First-principles data

Task: estimate the r2SCAN molecular dynamics result for one impact of a neutral 25 eV Ar atom on Si(100)(2×1)-H, one H per dimer atom, with F substituted for H at 3.4 nm⁻² (incident along the normal, on a line that passes 1.44 Å from F 1.5 Å above the top and 1.75 Å from Si at the top, slab at 0 K, depths below the host's highest atom, negative above it) (remark: one trajectory, not a mean).
Answer: ΔPE at 39 fs 5.46 eV, ΔPE at 46.4 fs 8.77 eV, ΔPE at 79.4 fs 12.78 eV, ΔPE at 143.9 fs 14.97 eV, ΔPE at 190.4 fs 11.50 eV and ΔPE at 244.4 fs 10.67 eV